First-principles data

| Formula | Symmetry | System | Theory | Remark | Result |
|---|---|---|---|---|---|
| Y8Ti | I4/mmm | (100) surface, 10.4 Å film | r2SCAN meta-GGA | - | work function 3.04 eV |
| NbRh2Zn | No. 139 | (1 0 0) facet, 6.1 Å thin film | DFT (PBEsol) | - | near-Fermi-level density of states (DOS, window half-width ≈ 0.2 eV) 1.018 states/eV per atom |
| ordered In0.25Ga0.75P0.5As0.5 | No. 8 | - | r2SCAN meta-GGA | - | me* 0.09 mₑ |
| CaRh2Al2 | No. 127 | - | PET-MAD-S 1.6 (machine-learned potential) | - | bulk elastic modulus 125 GPa |
| W3Cr2 | No. 123 | (1 1 0) facet, 4.3 Å thin film | HSE06 hybrid DFT | doubtful: it includes the strain energy of another functional's geometry | surface energy 3.62 J m⁻² |
| CaPdAuGa2 | - | film, in (100) orientation,, roughly 8 angstroms thick, using the ordered phase's crystallographic axes, outermost gold atoms replaced by cadmium | r2SCAN meta-GGA | - | near-Fermi-level density of states (DOS, window half-width ≈ 0.2 eV) 0.528 states/eV per atom |
| ScZr2N3 | - | film, in (10-10) orientation,, roughly 11 Å in thickness, corresponding to a {211} face of the cubic parent | HSE06 hybrid DFT | - | near-Fermi-level density of states (DOS, window half-width ≈ 0.2 eV) 0.261 states/eV per atom |
| In6AlP7 | R3m | Ga substituting for In (site 2 of 6), 1 in 18 | r2SCAN meta-GGA | - | unit cell dimension a 4.116 angstrom; length of lattice vector c 70.66 angstrom; average nearest-neighbor distance at the 4-coordinate dopant site 2.391 angstrom; per-atom volume change ΔV/V0 -1.132 % |
| Cs3Rb2AuBi2 | R-3m | - | optB88-vdW | - | me* 0.14 mₑ |
| HgGeSe | No. 31 | (1 0 0) facet, 7.8 Å thin film | r2SCAN meta-GGA | - | ionisation energy 5.00 eV |
| La2FeSnO6 | No. 148 | (11-20) facet, 5.8 Å thin film | HSEsol | not the ground state | electron affinity 3.77 eV |
| PbCdSe2 | No. 160 | Se-site P (PSe) (3-fold site), substituted fraction x = 1/14 | r2SCAN+rVV10 | - | substitution energy 2.40 eV |
| ordered GaP0.125As0.625Sb0.25 | No. 25 | As-site Bi (BiAs) (site 2 of 3), substituted fraction x = 1/10 | r2SCAN meta-GGA | - | substitution energy 1.22 eV |
| Zn3AsBr2I | No. 6 | neutral Zn vacancy defect (VZn) (next to 1 As and 3 Br), 28-atom host supercell | DFT-LDA | doubtful: the moment doesn't fit the electron count, so bands are partly filled on this k-mesh | total magnetization of the cell 1.216 μB; maximum site-projected spin moment 0.317 μB |
| Nb2Ru6B | No. 225 | Nb-site W (WNb), substituted fraction x = 1/8 | PET-OMat-S (machine-learned potential) | - | substitution energy 0.60 eV |
| Cs2PdSeTe | No. 44 | neutral native Cs interstitial (Cs(i)), 35-atom host supercell | r2SCAN+D3(BJ)-ATM | - | calculated width of the largest electronic gap close to EF 1.072 eV; calculated occupied-unoccupied gap 0.000 eV |